Simulation summary

TaOBr2 (C2/m, monoclinic) by r2SCAN+rVV10 → energy above hull 0.0 meV/atom, cohesive energy 5.34 eV/atom, density 6.56 g/cm³, formation energy with spin-orbit coupling -1.794 eV/atom
LiAc3Cr2O9 (C2, monoclinic) by r2SCAN+U → elastic constant (C11) 298 GPa, elastic constant (C12) 99.1 GPa, elastic constant (C13) 89.3 GPa, elastic constant (C22) 291 GPa, elastic constant (C23) 89.3 GPa, elastic constant (C33) 306 GPa
kotulskite (PdTe) (P6_3/mmc, hexagonal) by r2SCAN → resistivity times mean free path along worst axis 14.6 ×10⁻¹⁶ Ω m²
ZrZnGaAl (Pmmm) by r2SCAN → permittivity at 633 nm (ε1) 12, permittivity at 633 nm (ε2) 19
CeUH2Cl4 (P-6m2, hexagonal) by r2SCAN+rVV10 → mean Bader charge (Ce) 1.96 e, mean Bader charge (U) 2.01 e, mean Bader charge (H) -0.58 e, mean Bader charge (Cl) -0.70 e
Sc4TiIn3 (I4/mmm, tetragonal) by r2SCAN → mean Bader basin volume (Sc) 13.6 Å³, mean Bader basin volume (Ti) 22.8 Å³, mean Bader basin volume (In) 33.1 Å³
FrNbCl6 (C2/c, monoclinic) by r2SCAN+rVV10 → energy above hull 0.0 meV/atom, density 3.80 g/cm³, formation energy with spin-orbit coupling -1.842 eV/atom
Y2Ag2Al3 (Cmcm) by r2SCAN → electrons per atom (filled shells, Y 4d) 2.1, band centre from the Fermi level (filled shells, Y 4d) -1.79 eV, electrons per atom (filled shells, Ag 4d) 9.7, band centre from the Fermi level (filled shells, Ag 4d) -5.34 eV, electrons per atom (filled shells, Al 3p) 2.5, band centre from the Fermi level (filled shells, Al 3p) -2.23 eV
Sc5Mg2Rh2In (P4/mbm, tetragonal) by r2SCAN → resistivity times mean free path along worst axis 23.1 ×10⁻¹⁶ Ω m²
YHf2Pd9 (P4/mmm) by r2SCAN → mean Bader basin volume (Y) 13.1 Å³, mean Bader basin volume (Hf) 12.5 Å³, mean Bader basin volume (Pd) 17.4 Å³
Nb3Mn3N (I4_1md, tetragonal) by r2SCAN → nearest neighbours (Nb–N) 2.18 Å, nearest neighbours (Mn–Mn) 2.40 Å
Ba6Pd2PtAu (R3, rhombohedral) by r2SCAN → elastic constant (C15) 0.9 GPa